Within MS-B86bl, Ir3WO8 (Immm) is found to have a DOS near EF (about ±0.4 eV) of 0.424 states/eV per atom, a spin polarization near EF of 0.98 % and a largest local magnetic moment (spin contribution) of 0.160 μB.
Within GGA-PBEsol, Pt8 Re1 (I4/mmm, No. 139) is found to have a bulk modulus of 298 GPa.
C3 Hf1 Nb1 W1 (P3m1, No. 156) was studied in r2SCAN+rVV10, where its DOS near EF (about ±0.2 eV) equals 0.413 states/eV per atom.
Ca1 Mg3 Se4 (Cm, No. 8) (-3.6% strain along the [010] axis, no transverse cell relaxation) was studied in r2SCAN+D3(BJ), where its computed minimum direct energy gap equals 3.384 eV.
Within r2SCAN+D3(BJ)-ATM+SOC, Bi2SiO5 (Cmc21) (-1% uniaxial strain along [100]) is found to have a ΔE vs. the undeformed cell of 0.409 meV atom⁻¹ and a uniaxial stress (tension positive) of -0.953 GPa.
Within MACE-MPA-0 (machine-learned potential), LiRhNiIn (F-43m) is found to have a frequency of the lowest Γ-point optical mode (negative values denote imaginary frequencies) of 139.4 1/cm.
Within r²SCAN, Ba1 Ge6 Pt2 Sr1 (Amm2, No. 38) (under uniaxial strain of -0.5% in the [001] direction) is found to have a maximum first-shell Ge–neighbour separation r_max of 2.736 Å.
Within PET-OMAD-S+D3(BJ) (machine-learned potential), Ba2Ca4P2SbAs (I4mm) is found to have an average volume per atom of 34.7 A^3/atom.